{"compound": "WZ Al0.75Y0.25N(0001) between (0001)-oriented zirconium plates with no voltage across them", "system": "8 cation planes thick, ordered alloy with zigzag chains of the rarer cation, hcp Zr strained to fit the film, single domain, at the interface that the polarization points toward", "method": "r2SCAN+rVV10", "remark": "not checked against measurements; an interface reacted", "number of contacts per unit area between film Y and electrode Zr atoms [per nm²]": 10.7, "minimum Y(film)–Zr(electrode) interatomic distance d_min [angstrom]": 3.25, "mean contact distance between the film's yttrium and the electrode's zirconium atoms [angstrom]": 3.60}